In experiments on LaMnO3 (orthorhombic, Pnma), the ordered moment is 3.7 μB (for Mn, 4.2 K).
Q: What does HSEsol give for rhombohedral perovskite lanthanum manganite?
A: The largest spin moment on one atom is 3.521 μB.

Q: What does PBE give for CuFeC₂O₆ (space group R3̄, rhombohedral) (-0.75% biaxial strain in the (0001) plane)?
A: The largest spin moment on one atom is 3.810 μB, the energy relative to the unstrained cell is 1.012 meV/atom and the mean in-plane stress, positive in tension is -1.878 GPa.

Q: What does WC+U give for vanadium(II) fluoride (space group P4₂/mnm, tetragonal) (+1% biaxial strain in the (001) plane)?
A: The largest spin moment on one atom is 2.476 μB.

Q: What does PBE give for Nb₆Ni₁₆Ge₆Si (space group Fm3̄m, cubic)?
A: The largest spin moment on one atom is 0.000 μB.